Computed values

A Zn-for-Mo substitution (Zn_Mo) (site 1 of 2) in molybdenum mononitride (MoN) (P6_3/mmc, no. 194) (1 in 16) was studied in DFT (PBEsol), where its substitution energy E_sub equals 1.62 eV. a (11-20)-oriented BaSrF2 surface (R-3m, no. 166) (6.6 Å film) was studied in HSE06 hybrid DFT (remark: doubtful: it includes the strain energy of another functional's geometry), where its surface energy equals 0.36 J m-2. A Zn-for-Cu substitution (Zn_Cu) in LaCuZr2N4 (P2_1/m, no. 11) (1 in 4) was studied in DFT (PBEsol) (remark: doubtful: it relaxed to a cell whose proportions differ from the given one's by over 8%), where its substitution energy E_sub equals -0.33 eV. Within r2SCAN meta-GGA, a neutral B interstitial in MnPd14Ag (P4/mmm) (32-atom cell, from the pure elements) is found to have a formation energy of -1.16 eV. a (110)-oriented Pb2Ti3O8 surface (C2/m, no. 12) (5.3 Å film) was studied in DFT (PBEsol), where its surface energy equals 0.64 J m-2. Hf3WC4 (C2/m, no. 12) was studied in DFT (PBEsol), where its cell volume per atom equals 11.6 Å3/atom. Within DFT (PBEsol), a Fe-for-Rh substitution (Fe_Rh) in TaRhCu4 (F-43m, no. 216) (1 in 4) is found to have a substitution energy E_sub of 1.52 eV. A 2D sheet of Ta2W2MoS10 was studied in rev-vdW-DF2, where its ionization energy equals 5.92 eV.